r²SCAN predicts that In₅N₂PSbAs (Cm) has a density of 6.009 g/cm³, a mean distance to the nearest neighbour of 2.358 Å, a lattice constant a of 21.24 Å, a lattice constant b of 3.981 Å, a lattice constant c of 5.615 Å and a β of the conventional cell of 105.0 °. r2SCAN+D3(BJ) predicts that TaZr2Te6 (P-3m1) has a density of 7.088 g/cm³, a mean distance to the nearest neighbour of 2.863 Å, a lattice constant a of 3.883 Å, a lattice constant c of 20.25 Å and a mean distance from the Te site to its 3 nearest neighbours of 2.864 Å. r²SCAN predicts that InGa₂ (I4/mmm) has a density of 6.793 g/cm³, a mean distance to the nearest neighbour of 2.951 Å, a lattice constant a of 3.141 Å, a lattice constant c of 12.60 Å and a mean distance from the Ga site to its 12 nearest neighbours of 3.053 Å. r²SCAN gives Ba₃Cr₂S₆ (I4/mmm) a density of 4.218 g/cm³, a mean distance to the nearest neighbour of 2.569 Å, a lattice constant a of 4.723 Å, a lattice constant c of 25.00 Å and a mean distance from the Cr site to its 5 nearest neighbours of 2.383 Å. r²SCAN predicts that epsilon-Fe2N-type divanadium carbide has a density of 5.836 g/cm³, a mean distance to the nearest neighbour of 2.010 Å, a lattice constant a of 4.994 Å, a lattice constant c of 4.501 Å and a mean distance from the V site to its 3 nearest neighbours of 2.015 Å. Experimentally, V2C (phase not stated) has a density of 5.665 g/cm³ (X-ray). r²SCAN gives NbWVO₉ (P3m1) a density of 4.681 g/cm³, a mean distance to the nearest neighbour of 1.802 Å, a lattice constant a of 5.402 Å and a lattice constant c of 6.620 Å. r²SCAN predicts that MgCd₂TeSe₂ (C2/m) has a density of 6.168 g/cm³, a mean distance to the nearest neighbour of 2.828 Å and a mean distance from Te to its 6 nearest neighbours of 2.963 Å. r²SCAN predicts that KCd₂InTe₃Se (Cm) has a density of 4.916 g/cm³, a mean distance to the nearest neighbour of 2.770 Å, a lattice constant a of 9.434 Å, a lattice constant b of 9.679 Å, a lattice constant c of 7.395 Å and a β of the conventional cell of 122.8 °. r²SCAN gives Ba₆PtAg (Amm2) a density of 4.891 g/cm³, a mean distance to the nearest neighbour of 3.303 Å, a lattice constant a of 11.46 Å, a lattice constant b of 4.435 Å, a lattice constant c of 15.06 Å and a mean distance from the Ba site to its first shell of neighbours of 3.418 Å. r²SCAN predicts that AuCuGa2Te3Se (Cm) has a density of 6.562 g/cm³, a mean distance to the nearest neighbour of 2.511 Å, a lattice constant a of 8.512 Å, a lattice constant b of 8.457 Å, a lattice constant c of 7.401 Å and a β of the conventional cell of 125.1 °. r²SCAN predicts that InBSb₂ (C222) has a density of 6.759 g/cm³, a mean distance to the nearest neighbour of 2.586 Å, a lattice constant a of 3.315 Å, a lattice constant b of 6.639 Å, a lattice constant c of 8.240 Å and a mean distance from the B site to its 6 nearest neighbours of 2.687 Å. r²SCAN gives BaAgCuSi (R3m) a density of 6.017 g/cm³, a mean distance to the nearest neighbour of 2.723 Å, a lattice constant a of 4.337 Å, a lattice constant c of 17.12 Å and a mean distance from the Ag site to its 6 nearest neighbours of 2.632 Å. r²SCAN gives Al₄BAs₅ (R3m) a density of 3.875 g/cm³, a mean distance to the nearest neighbour of 2.342 Å, a lattice constant a of 3.901 Å, a lattice constant c of 48.13 Å and a mean distance from the As site to its first shell of neighbours of 2.392 Å. r²SCAN gives Sc₂SbS (P6̄m2) a density of 4.608 g/cm³, a mean distance to the nearest neighbour of 2.770 Å, a lattice constant a of 3.890 Å, a lattice constant c of 6.704 Å and a mean distance from the S site to its 6 nearest neighbours of 2.736 Å. r²SCAN gives HfMoSn (I4/mmm) a density of 10.74 g/cm³, a mean distance to the nearest neighbour of 2.892 Å, a lattice constant a of 4.131 Å, a lattice constant c of 14.25 Å and a mean distance from the Mo site to its 12 nearest neighbours of 2.925 Å. r²SCAN gives CdScAu₂Si₂ (P6̄m2) a density of 9.306 g/cm³, a mean distance to the nearest neighbour of 2.616 Å, a lattice constant a of 4.210 Å, a lattice constant c of 7.063 Å and a mean distance from the Cd site to its 14 nearest neighbours of 3.159 Å. r²SCAN predicts that Ba₂Zn₃Ag (R3̄m) has a density of 6.324 g/cm³, a mean distance to the nearest neighbour of 3.122 Å, a lattice constant a of 5.852 Å, a lattice constant c of 15.37 Å and a mean distance from the Zn site to its 6 nearest neighbours of 2.974 Å. r²SCAN gives Ni₆BSi₂ (P6̄2m) a density of 7.739 g/cm³, a mean distance to the nearest neighbour of 2.213 Å, a lattice constant a of 6.082 Å, a lattice constant c of 2.807 Å and a mean distance from the Ni site to its first shell of neighbours of 2.394 Å. When Ni6BSi2 (P-62m) is measured, a = 6.105, c = 2.875 Å (Fe2P type (C22)). r²SCAN predicts that ZrTiSi₂ (Amm2) has a density of 4.973 g/cm³, a mean distance to the nearest neighbour of 2.529 Å, a lattice constant a of 3.679 Å, a lattice constant b of 3.662 Å, a lattice constant c of 9.680 Å and a shortest distance from Ti to another atom of 2.664 Å. r²SCAN gives Sc₂PdPtZn (Cm) a density of 8.438 g/cm³, a mean distance to the nearest neighbour of 2.620 Å, a mean distance from Pd to its 10 nearest neighbours of 2.784 Å and a mean distance from Pt to its 10 nearest neighbours of 2.782 Å. rVV10 gives Cd₃HgO₄ (P2/m) a density of 8.902 g/cm³, a mean distance to the nearest neighbour of 2.384 Å, a lattice constant a of 3.415 Å, a lattice constant b of 4.800 Å, a lattice constant c of 6.849 Å and a β of the conventional cell of 90.16 °. rVV10 predicts that Zr3SSeTe4 (P3m1) has a density of 5.673 g/cm³, a mean distance to the nearest neighbour of 2.812 Å, a lattice constant a of 3.919 Å, a lattice constant c of 19.70 Å and a mean distance from the Zr site to its first shell of neighbours of 2.822 Å. HSE06 predicts that MgGaAlSeS2Te (P1) has a density of 3.623 g/cm³, a mean distance to the nearest neighbour of 2.368 Å, a lattice constant a of 5.684 Å, a lattice constant b of 5.934 Å, a lattice constant c of 6.576 Å and a mean distance from Se to its 3 nearest neighbours of 2.469 Å. r²SCAN predicts that TiNiIn₅ (P4/mmm) has a density of 7.943 g/cm³, a mean distance to the nearest neighbour of 2.784 Å, a lattice constant a of 4.461 Å, a lattice constant c of 7.151 Å and a mean distance from the In site to its first shell of neighbours of 3.023 Å.